Computed values

Calculations on a surface Ni atom (bonded to 4 Si, and to In of the adsorbate; 0.1 Å below the adsorbate-free surface's top heavy atom; one of 2 alike) beside reacted InMe3 (split into CH3In (on Ni and Si) and 2 × CH3 (on Si)) on pristine NiSi(010) in the Pnma setting with b as the smallest lattice parameter (adsorbed at an areal density of 0.89/nm²) with PBEsol ΔSCF on r2SCAN+rVV10 geometries (remark: its lab check passed, but had no case like this; the thin slab distorts; the surface is metastable, as it has a lower form; its calibration, in a metal, may not carry over; other products may be lower) yield a Ni 2p3/2 binding energy (referenced to the Fermi level, calibrated to one measured line) of 852.85 eV. Calculations on a surface Ni atom (bonded to 6 Al and 3 Ni, and to 2 N of the adsorbate; 0.1 Å below the adsorbate-free surface's top heavy atom) beside intact adsorbed N2O on bare NiAl (110) substrate (adsorbed at an areal density of 1.08/nm²) with PBEsol ΔSCF on r2SCAN+rVV10 geometries (remark: its lab check passed, but had no case like this; at best metastable, as a reacted form is lower) yield a Ni 2p3/2 binding energy (referenced to the Fermi level, calibrated to one measured line) of 852.59 eV and a Ni 2p3/2 core-level shift with respect to the substrate line of -0.28 eV.